HSE06 (on a learned potential's structures, which DFT didn't relax again where its forces were small, with any size correction from that potential's own relaxations, and in HSE06's lattice) gives YCrO3 [Pnma] a migration barrier for interstitial Cu along the easiest path, by HSE06 of 0.487 eV.
r²SCAN predicts that tetragonal FeAg intermetallic [P4/mmm] has a formation energy of 0.39 eV per atom.
r²SCAN predicts that zircon-type NdCrO₄ has a formation energy of -2.81 eV per atom.
RPA, on RPBE's structures gives a monoclinic ruthenium germanide RuGe₂(2 0 1̄) slab [C2/m] (sites: 1) an adsorption energy of CO in the RPA of -0.24 eV, an adsorption energy of COOH in the RPA of -0.37 eV and an adsorption energy of CO less that of COOH in the RPA of 0.13 eV.
r2SCAN+rVV10 predicts that the (221) surface of Y3InSe6 [Cmc21] has a surface energy of 0.62 J/m².
the study of doping limits (r2SCAN, against HSE06's band edges) gives Sc6WO12 [R-3] a n-type doping limit below the conduction-band bottom of 0.66 eV and a p-type doping limit above the valence-band top of 1.83 eV.
r2SCAN+rVV10 gives orthorhombic strontium iron oxide Sr₂Fe₂O₅ [Pbam] a formation energy of -2.44 eV per atom. In experiments on Sr2Fe2O5 (Ima2), the formation enthalpy is -509.6 kcal/mol (298 K).
r2SCAN+rVV10 gives tetragonal CuAl₃P₂Se₂ [P4̄m2] a density of 3.63 g/cm³, an energy above competing phases of 6 meV/atom and a cohesive energy of 4.21 eV/atom.